compound  space group  case  theory  remark  result
adsorbate-free monoclinic ZrO2(-111) surface  -  ordered monolayer of the thiol C18H38S (R-SH → RS* + H*, R = octadecyl, H* on a surface anion)  optB88-vdW on rev-vdW-DF2 geometries  this kind of calculation missed its lab check; at one density or more, protons moved, so the layer isn't quite the equation's product  packing density with the lowest energy per molecule (out of 2.25 and 4.51) 2.25 molecules/nm²
hydroxyl-covered wurtzite-type ZnO(0001) bearing 5.6 bridge-bonded OH groups per square nanometer  -  surface Zn atom (bonded to 4 O; 1.2 Å below the adsorbate-free surface's top heavy atom; one of 3 alike) beside reacted SiCl4 (split into Cl3Si (on O) and Cl (on Zn)), coverage 0.92 per nm²  r2SCAN ΔSCF on r2SCAN+rVV10 geometries  its lab check passed, but had no case like this; the slab has an unscreened polarization field; the slab's own field lowers the top's lines by roughly 0.2 eV against the substrate's; its calibration, in a metal, may not carry over; other products may be lower  core-level Zn 2p3/2 binding energy (from the vacuum level of the adsorbate-free surface, calibrated to one measured line) 1024.63 eV
polar Pca2₁ ZrO2 with anion-site N at 3.12% and charge-compensating O vacancies at 1.56% of the O sites  -  (001) film at +2% biaxial strain, Zr32O61N2 cell  r2SCAN+rVV10  -  effective coordination number of Zr 6.5; mean bond length of Zr 2.158 Å; effective coordination number of O 3.3; mean bond length of O 2.158 Å; effective coordination number of N 3.8; mean bond length of N 2.149 Å
gaseous Ga(vinyl)2  -  name: divinylgallium  ωB97X-D3(BJ)  -  Hirshfeld charge on the Ga atom 0.35 e; Hirshfeld charge on each vinyl ligand -0.18 e; Hirshfeld spin population on the Ga atom 0.73; Hirshfeld spin population on each vinyl ligand 0.13
electron-induced heterolysis of gas-phase Co(CO) into the Co anion and the CO cation  -  -  PBE0-D3(BJ)//ωB97X-D3(BJ)  not checked against measurements  thermochemical threshold energy at 0 K 14.19 eV
H_i in amorphous InGaZnO4 with a low mass density of 4.75 g/cm³  -  mean over sites  DD-PBE0  a learned potential made the glass; not checked against measurements; leaves out levels buried in the valence band, so may be too shallow; some of its traps are shallow in r2SCAN, and may ionise in a larger cell  filled Kohn-Sham defect level relative to the conduction band minimum (charge -1, as a hydroxyl beside two trapped electrons) -2.17 eV
antipolar orthorhombic (Pbca) Hf0.5Zr0.5O2 with Ti on 6.25% of the cation sites  -  stress-free, one quasi-random Hf15Zr15Ti2O64 cell  r2SCAN+rVV10  -  effective coordination number of O 3.4; mean bond length of O 2.129 Å
M-phase (P21/c) Hf0.5Zr0.5O2 (-101) film with 8 layers of metal ions and vacuum on both sides  -  Hf and Zr in alternate planes, with 3 HCl taken up on each face per 35 Å² cell  r2SCAN+rVV10  not checked against measurements  mean cation Bader charge in cation layer 1 (counted from the surface, mean of both faces) 2.60 e; mean cation Bader charge in cation layer 2 (counted from the surface, mean of both faces) 2.66 e; mean cation Bader charge in cation layer 3 (counted from the surface, mean of both faces) 2.66 e; mean cation Bader charge in cation layer 4 (counted from the surface, mean of both faces) 2.66 e
pseudomorphic Pt on Os(0001)  -  2 monolayers  r2SCAN+rVV10  -  work function 5.83 eV; shortest distance from the first layer to substrate Os 2.74 Å; Bader charge per atom of the first layer -0.08 e; magnitude of the top layer's Hirshfeld spin moment per atom 0.00 μB; top layer's d-band centre relative to the Fermi level -2.35 eV
polar orthorhombic (Pca21) Hf0.5Zr0.5O2 with Si on 6.25% of the cation sites  -  (001) film at -3% biaxial strain, one quasi-random Hf15Zr15Si2O64 cell, single domain, axis 1 the long one and 3 along the polarization as counted from fluorite  r2SCAN+rVV10  not checked against measurements  piezoelectric constant e31 -0.67 C/m²; piezoelectric constant e32 -1.71 C/m²; piezoelectric constant e15 0.05 C/m²; piezoelectric constant e24 0.85 C/m²
an interstitial O2 molecule in amorphous Ga-Zn oxide (Ga:Zn = 1:1)  -  at a site beside a void where it rests at charge 0 as a triplet O2 molecule, with O bonded to no metal, and O bonded to no metal  r2SCAN  a learned potential made the glass; not checked against measurements, and a related check on crystals missed; one site in one model  transition level below conduction band (0/-2) 0.55 eV; transition level below conduction band (0/-1) 0.60 eV; transition level below conduction band (-1/-2) 0.50 eV
a-In–Ga–Zn–O with cation ratio In:Ga:Zn = 5:1:3  -  O atom (bonded to 2 Ga and 1 Zn at 1.82 to 2.05 Å), defect-free, quenched sample 2  HSE06 on r2SCAN geometries  such values missed their lab check; a learned potential made the glass  quadrupole coupling C_Q of ¹⁷O 5.92 MHz
ZnS(110) slab  No. 216  19.1 Å slab, relaxed in the 1×1 cell, cut between atomic planes 1.91 Å apart, with Zn and S outermost on both sides, for the Zn atom 1.94 Å below the outermost atom  r2SCAN  -  outward displacement from the bulk site 0.08 Å; lateral displacement from the bulk site 0.01 Å; Bader charge 0.93 e; shortest Zn-S distance 2.316 Å
a-In–Ga–Zn–O with cation ratio In:Ga:Zn = 3:1:1  -  In atom (bonded to 6 O at 2.08 to 2.32 Å), defect-free, quenched sample 4  LAK on r2SCAN geometries  such values missed their lab check, which had only other elements; a learned potential made the glass  quadrupole coupling C_Q of ¹¹⁵In 178 MHz
amorphous SiO2 with 4.1 OH per nm²  -  reaction O-H* + HfI4 → O-HfI3* + HI, 1.45 nm² cell  optB88-vdW//r2SCAN+rVV10  r2SCAN+rVV10 missed its lab check on barriers; one patch of a glass that a learned potential made; the slab has a lower form  transition-state energy (relative to the separated reactants) -0.86 eV
Hf0.5Zr0.5O2 (polar orthorhombic Pca2₁) doped with Sc on 6.25% of the cation sublattice and charge-balanced by vacancies on 1.56% of O sites  -  (001) film at 0% biaxial strain, one quasi-random Hf15Zr15Sc2O63 cell, uniform polarization reversal with the polar and spacer layers swapping roles  PBEsol  not checked against measurements  energy of the reversed state relative to the start, with the dopants left in place 13.2 meV per formula unit; spontaneous polarization (half the charge switched along c) 50.4 μC/cm²